Computed values

Calculations on CoPtSn₂ in P-3m1, no. 164 (double counting: fixed, bands: pbesol, kelvin: 600) with PBEsol+DMFT at 600 K with a fixed double counting yield a share of the density of states projected onto magnetic ions at the poorer gap edge in dynamical mean-field theory (0 if there is no gap or a wide band sets it) of 0.00 %.
Calculations on Sm2NiGeRu2O12 in P312 (double counting: following, kelvin: 600) with PBEsol+DMFT at 600 K (remark: 4f levels left out) yield a share of the density of states projected onto magnetic ions at the poorer gap edge in dynamical mean-field theory (0 if there is no gap or a wide band sets it) of 29 %.
With r2SCAN+DMFT at 600 K with a fixed double counting, we obtain for VMn₂Co₃B₃ in Pmma, no. 51 (double counting: fixed, bands: r2scan, kelvin: 600) a share of the density of states projected onto magnetic ions at the poorer gap edge in dynamical mean-field theory (0 if there is no gap or a wide band sets it) of 0.00 %.
Calculations on Co₂Zn₃ in I4/mmm, no. 139 (double counting: fixed, bands: r2scan, kelvin: 600) with r2SCAN+DMFT at 600 K with a fixed double counting yield a share of the density of states projected onto magnetic ions at the poorer gap edge in dynamical mean-field theory (0 if there is no gap or a wide band sets it) of 0.00 %.
Calculations on Co₃Ni₄ in I4/mmm, no. 139 (double counting: fixed, bands: pbesol, kelvin: 600) with PBEsol+DMFT at 600 K with a fixed double counting yield a share of the density of states projected onto magnetic ions at the poorer gap edge in dynamical mean-field theory (0 if there is no gap or a wide band sets it) of 0.00 %.
With PBEsol+DMFT at 600 K with a fixed double counting, we obtain for TaNb₄Fe₄Ge₄ in I4/m, no. 87 (double counting: fixed, bands: pbesol, kelvin: 600) a share of the density of states projected onto magnetic ions at the poorer gap edge in dynamical mean-field theory (0 if there is no gap or a wide band sets it) of 0.00 %.
Calculations on CoTa₂O₇ in I-4m2, no. 119 (j: 1.1, double counting: following, bands: r2scan, kelvin: 600) with r2SCAN+DMFT at 600 K with J = 1.1 eV yield a share of the density of states projected onto magnetic ions at the poorer gap edge in dynamical mean-field theory (0 if there is no gap or a wide band sets it) of 0.00 %.
Calculations on Mg₂V₃Mo₆N₁₂ in P-31m, no. 162 (double counting: fixed, bands: r2scan, kelvin: 600) with r2SCAN+DMFT at 600 K with a fixed double counting yield a share of the density of states projected onto magnetic ions at the poorer gap edge in dynamical mean-field theory (0 if there is no gap or a wide band sets it) of 0.00 %.